Calculated properties

DFT (r2SCAN) run on KAmHP3O10 (P-1) finished: shortest H–O bond length = 1.01 Å, shortest P–O bond length = 1.49 Å, shortest Am–O bond length = 2.37 Å, shortest K–O bond length = 2.70 Å
r2SCAN+rVV10 run on Rb3Ca2NpS6 (C2/m, no. 12) finished: shortest Np–S bond length = 2.64 Å, shortest Ca–S bond length = 2.84 Å, shortest Rb–S bond length = 3.26 Å
DFT (r2SCAN) run on HfMnCo2 (P4/mmm) finished: shortest Hf–Co bond length = 2.62 Å, shortest Mn–Co bond length = 2.62 Å
DFT (r2SCAN) run on IrIn2 (Fddd) finished: shortest Ir–In bond length = 2.70 Å
DFT (r2SCAN) run on Ra2(NO3)(OH)3 (P-62m, no. 189) finished: shortest H–O bond length = 0.97 Å, shortest N–O bond length = 1.25 Å, shortest Ra–O bond length = 2.87 Å
DFT (r2SCAN) run on Ag2Se2O7 (C2/m, no. 12) finished: shortest Se–O bond length = 1.63 Å, shortest Ag–O bond length = 2.38 Å
DFT (r2SCAN) run on Ca2CuAl3 (P63/mmc, no. 194) finished: shortest Cu–Al bond length = 2.71 Å, shortest Ca–Al bond length = 3.18 Å
DFT (r2SCAN) run on La2IrAu (P21/m, no. 11) finished: shortest La–Ir bond length = 2.88 Å, shortest Ir–Au bond length = 3.08 Å
DFT (r2SCAN) run on NbRu3 (I4/mmm, no. 139) finished: shortest Nb–Ru bond length = 2.73 Å, shortest Ru–Ru bond length = 2.73 Å
DFT (r2SCAN) run on LaGeS3 (P21/c, no. 14) finished: shortest Ge–S bond length = 2.19 Å, shortest La–S bond length = 2.91 Å
r2SCAN+rVV10 run on C10H8I3N2Sb (P-1, no. 2) finished: shortest H–C bond length = 1.08 Å, shortest N–C bond length = 1.34 Å, shortest C–C bond length = 1.38 Å, shortest N–Sb bond length = 2.44 Å, shortest Sb–I bond length = 2.81 Å, shortest H–I bond length = 2.93 Å
r2SCAN+rVV10 run on Tl5Te2Cl (I4/mcm, no. 140) finished: shortest Tl–Cl bond length = 3.16 Å, shortest Tl–Te bond length = 3.19 Å
DFT (r2SCAN) run on Sr2CuNSe (P4/mmm, no. 123) finished: shortest Cu–N bond length = 1.89 Å, shortest Sr–N bond length = 2.65 Å, shortest Sr–Se bond length = 3.25 Å
r2SCAN+U run on NaFe2Mo3O12 (P-1, no. 2) finished: shortest Mo–O bond length = 1.72 Å, shortest Fe–O bond length = 1.96 Å, shortest Na–O bond length = 2.24 Å
DFT (r2SCAN) run on CaPdAl (Pbcm, no. 57) finished: shortest Pd–Al bond length = 2.57 Å, shortest Ca–Pd bond length = 2.96 Å
DFT (r2SCAN) run on Ca6P2NS (P21/c, no. 14) finished: shortest Ca–N bond length = 2.41 Å, shortest Ca–S bond length = 2.73 Å, shortest Ca–P bond length = 2.88 Å